DFT results

Within LDA, thallium hexafluorophosphate (R3̄) is found to have an electron effective mass of 0.68 m_0. Within LDA, CdScCsCl₆ (P312) is found to have an electron effective mass of 1.46 m_0. Zr₃SrBa₂O₉ (P3m1) was studied in PBEsol, where its electron effective mass equals 0.49 m_0. AgInI4 (I-4) was studied in PBEsol, where its electron effective mass equals 0.36 m_0. Within LDA, CdAg₂SiS₃Se (Cm) is found to have an electron effective mass of 0.14 m_0. WZn₂CaO₆ (R3) was studied in GAM (remark: doubtful), where its electron effective mass equals 1.71 m_0. HfZn₂SiO₆ (R3) was studied in r2SCAN+D3(BJ)-ATM, where its electron effective mass equals 0.38 m_0. MgSn₅S₄Te₂ (P3m1) was studied in HSE06, where its electron effective mass equals 0.41 m_0. Within TASK, Rb₂KTeF (P4/mmm) is found to have an electron effective mass of 0.42 m_0. CaSrBaB₂O₆ (Cm) was studied in r2SCAN, where its electron effective mass equals 0.63 m_0. Within N12, InBi₃S₆ (R3m) is found to have an electron effective mass of 0.24 m_0. Al₃In₄N₇ (R3m) was studied in optB86b-vdW, where its electron effective mass equals 0.10 m_0.